## (100) SrRuSb2 surface (space group P4/nmm, No. 129), 6.5-Å-thick slab
DFT-PBEsol results
computed energy gap: 0.0 eV

## (110) Nb2CrMn surface (space group Fm-3m, No. 225), 10.8-Å-thick slab
r²SCAN+rVV10 results
computed energy gap: 0.0 eV

## MgY4Zn2Al (space group R-3m), (10-10) surface, 7.3 Å film
HSEsol results
computed energy gap: 0.0 eV

## vanadium nitride (space group I41md, No. 109)
HISS results
computed energy gap: 0.6 eV
experiment: VN (NaCl type, Fm-3m): band gap 0 eV (a metal, no gap)